DFT results

Within DFT (LDA), a bilayer of BiTeBr (Te-Bi-Br from the bottom) on BiTeBr (Br-Bi-Te from the bottom) in AcB BcA stacking (sites lettered from the bottom, anions in capitals) (remark: not checked against measurements) is found to have an energy relative to AcB CaB stacking of 121.84 meV per unit cell and a perpendicular distance between facing atomic planes of neighbouring layers of 3.877 Å.